Rb4Sn3GeSb2Bi2 [Cm] was studied in r²SCAN, where its S-wave velocity of the polycrystalline material equals 1.640 km s⁻¹ and its Debye temperature from elastic wave velocities equals 160.0 K.

BeTe [P4<sub>2</sub>/mnm, No. 136] was studied in LDA, where its S-wave velocity of the polycrystalline material equals 2.102 km s⁻¹ and its Debye temperature from elastic wave velocities equals 248.4 K.

Within MACE-MPA-0 (machine-learned potential), Co3NiCu2Sn2 [Fmmm] is found to have a S-wave velocity of the polycrystalline material of 2.558 km s⁻¹ and a Debye temperature from elastic wave velocities of 361.0 K.

Mg<sub>2</sub>ScWO<sub>6</sub> [C2/m, No. 12] was studied in GGA-PBEsol, where its S-wave velocity of the polycrystalline material equals 3.932 km s⁻¹ and its Debye temperature from elastic wave velocities equals 588.1 K.

Within GGA-PBEsol, Ag<sub>2</sub>HgSiS<sub>3</sub>Se [Cm, No. 8] is found to have a S-wave velocity of the polycrystalline material of 1.713 km s⁻¹ and a Debye temperature from elastic wave velocities of 203.9 K.

MgZn3Ge4O12 [C2] was studied in GGA-PBEsol, where its S-wave velocity of the polycrystalline material equals 3.093 km s⁻¹ and its Debye temperature from elastic wave velocities equals 460.3 K.

Cd<sub>4</sub>Zn<sub>2</sub>SeS<sub>3</sub>Te<sub>2</sub> [C2, No. 5] was studied in MACE-MPA-0 (machine-learned potential), where its S-wave velocity of the polycrystalline material equals 1.794 km s⁻¹ and its Debye temperature from elastic wave velocities equals 197.6 K.

Within GGA-PBEsol, SnGe<sub>5</sub>N<sub>8</sub> [Pm, No. 6] is found to have a S-wave velocity of the polycrystalline material of 3.463 km s⁻¹ and a Debye temperature from elastic wave velocities of 489.8 K.